Simulation summary

We ran HSE06 on the Ir-In compound Ir7In (Fm-3m, No. 225) (remark: doubtful) and found that its electronic DOS in a window of about ±0.2 eV centered on the Fermi energy is 0.720 states/eV per atom. We ran LDA on Li2CdSn (Fm-3m) (on the lattice of Li2CdGe) and found that its electronic DOS in a window of about ±0.2 eV centered on the Fermi energy is 0.271 states/eV per atom, its mean Fermi velocity ⟨vF⟩ is 10.22 10⁵ m/s, its isotropic shear modulus μ (Hill approximation) is 42.26 GPa, its Young's modulus (Voigt–Reuss–Hill average) is 108.9 GPa, its elastic stiffness constant C11 is 111.7 GPa and its elastic stiffness constant C12 is 72.77 GPa. When the vanadium gallium boride V4GaB (P4/mcc, No. 124) is calculated with PET-OMAD-S (machine-learned potential), the elastic stiffness constant C44 is 143.9 GPa, the Poisson's ratio (Hill) is 0.262, the longitudinal wave speed cL in a polycrystal is 7.085 km/s, the S-wave velocity of the polycrystalline material is 4.025 km/s and the Debye temperature derived from elastic moduli is 582.8 K. We ran vdW-DF-cx on the strontium magnesium tin oxide SrMgSn2O6 (R3, No. 146) (constrained to the MgCdSn2O6 lattice) and found that its theoretical bandgap is 2.7 eV. We ran PET-MAD-S 1.6 (machine-learned potential) on SnPb2SiP4 (I-4, No. 82) and found that its formation energy is 0.0 eV per atom. We ran v2-sregTM on SNF3 (Pnma, No. 62) (at 6 gigapascals) and found that its theoretical minimum direct energy gap is 4.904 eV. We ran HSE06 on BiScBa2O2Te3 (Cm, No. 8) and found that its theoretical bandgap is 2.5 eV. We ran SevenNet-0 (machine-learned potential) on the Zr-Ni-Cu compound Zr3Ni2Cu (P4/mmm, No. 123) and found that its elastic stiffness constant C44 is 21.33 GPa, its Poisson's ratio (Hill) is 0.449, its longitudinal wave speed cL in a polycrystal is 4.191 km/s, its S-wave velocity of the polycrystalline material is 1.271 km/s and its Debye temperature derived from elastic moduli is 168.3 K. When Mg2HgZnTe4 (Pm) is calculated with PBEsol, the electron effective mass is 0.07 m_e. We ran PBEsol on RbBrCl2 (R-3m) (-2% biaxial strain in the (0001) plane) and found that its atomic volume is 28 A^3/atom. When Sr2Ca2AsBiO (I4mm, No. 107) (+1.5% equibiaxial strain in (110)) is calculated with HSE06 (remark: doubtful), the absorption index k at 589 nm is 0.210. When C14H24Si2 (C2/m, No. 12) (at 1.5 gigapascals) is calculated with r2SCAN+rVV10 (remark: doubtful), the harmonic average of the effective mass of holes over crystal directions is 2.199 m_e.